DFT results

At the r2SCAN with spin-orbit coupling level, HgZnSi2As4 (I-4) shows an overall uniaxial spin fraction at the valence band maximum in r²SCAN of 50 %, a r2SCAN spin splitting at the conduction band minimum of 0.000 meV, a coefficient of the k-linear term in the conduction-band-edge spin splitting calculated with r2SCAN of 0.07 eV Å, a Rashba contribution to the spin texture at the conduction band edge (r2SCAN) of 0.00 %, a uniaxial spin fraction at the CB edge (r2SCAN) of 50 % and an overall single-axis fraction of the CBM spin texture (r2SCAN) of 50 %.